Calculated properties

DFT-r2SCAN predicts that HfNb2Sb (space group Cmcm, No. 63) has a number of electrons in occupied 5p states per Sb atom of 3.5 and a barycentre of the filled part of the Sb 5p band referenced to the Fermi energy of -4.19 eV.
r2SCAN+rVV10 predicts that BaCaFeSe3 (space group Cmcm, No. 63) has a main component V_zz of the EFG tensor at Ba of 3.28 ×10²¹ V/m², a (V_xx − V_yy)/V_zz at the Ba site of 0.77, a size of the Ba NMR quadrupolar coupling C_Q of 18.7 MHz, a highest Ba NQR frequency of 10.2 MHz, a main component V_zz of the EFG tensor at Ca of 0.60 ×10²¹ V/m² and a (V_xx − V_yy)/V_zz at the Ca site of 0.79.
r2SCAN+U predicts that iron vanadate (FeVO4) (space group I-4, No. 82) has a Néel temperature of 18 K, a MFA critical temperature T_c of 40 K, a Curie–Weiss θ of -111 K, a magnon bandwidth W of 7.8 meV, a maximum spin-wave velocity of 4.8 km/s and a magnon velocity (minimum) of 0.84 km/s. Measurements on FeVO4 (P-1) find a Néel temperature of 22 K (Mössbauer).
DFT-HSE06 predicts that ZnCoON (space group P4/nmm) has a calculated bandgap of 2.3 eV.
r2SCAN+rVV10 gives CaPb2O2Cl2 (space group C2/m, No. 12) an effective mass m_n* for electrons 6° away from the a axis of 0.36 m₀, an electron mass parallel to the b-axis of 0.53 m₀ and a m_e* at 6° from the ab-plane normal of 0.99 m₀.
r2SCAN+U shifted to the HSE06 gap gives Ba3Fe2TiO8 (space group Ama2) a refractive index n_a at 589 nm of 2.24, a n_b(589 nm) of 2.21 and a refractive index along the c axis at 589 nm of 2.21.
DFT-r2SCAN predicts that PdAuSi (space group F-43m, No. 216) has a R at λ = 450 nm of 47 %, a R at λ = 550 nm of 75 %, a R at λ = 633 nm of 90 % and a R at λ = 650 nm of 91 %.
r2SCAN+U+rVV10 predicts that Pb2CuCl6 (space group P21/c, No. 14) has a V/N of 24 Å³ per atom.
DFT-r2SCAN gives ordered Zr0.5Ti0.5Zn3 (space group P-6m2, No. 187) a V/N of 15 Å³ per atom.
DFT-r2SCAN gives KRaEuWO6 (space group F-43m) a number of electrons in occupied 3p states per K atom of 6.0, a DOS-weighted average of E − E_VBM over occupied K 3p states of -12.07 eV, a number of electrons in occupied 5d states per Eu atom of 1.3, a DOS-weighted average of E − E_VBM over occupied Eu 5d states of -2.87 eV, a number of electrons in occupied 4f states per Eu atom of 6.2 and a DOS-weighted average of E − E_VBM over occupied Eu 4f states of -0.96 eV.
r2SCAN+rVV10 predicts that C26H34N8NiO6S2 (space group P-1, No. 2) has a saturation magnetization of 0.032 T.
r2SCAN+U gives Rb2CuClF3 (space group Aea2, No. 41) a Cu magnetic moment of 0.75 μ_B and a Cl magnetic moment of 0.05 μ_B.